When As_Se in TaNbSe2Te2 (#187) (substituted fraction x = 1/8) is calculated with PBE+D3(BJ), the a-axis lattice constant is 3.541 Å, the cell length c is 13.04 Å, the average nearest-neighbor distance at the 3-coordinate dopant site is 2.577 Å and the volumetric strain based on volume per atom is 1.384 %. We ran PBE on CsCuHfN2 (#115) and found that its a-axis lattice constant is 3.802 Å, its cell length c is 6.910 Å, its density is 6.697 g cm⁻³, its average nearest-neighbor distance ⟨d_NN⟩ is 2.334 Å and its avg. distance from Cs to its 6 NNs is 3.236 Å. Experiment gives SnO (P4/nmm) a density of 6.5 g/cm³. When SnO (Pmn21) is calculated with PBE+D3(BJ), the a-axis lattice constant is 3.362 Å, the cell length b is 5.740 Å, the density is 6.044 g cm⁻³, the average nearest-neighbor distance ⟨d_NN⟩ is 2.158 Å and the average layer spacing d_avg is 5.740 Å. When pentatantalum trisilicide (#69) is calculated with r2SCAN, the a-axis lattice constant is 9.235 Å, the cell length b is 9.235 Å and the cell length c is 11.87 Å.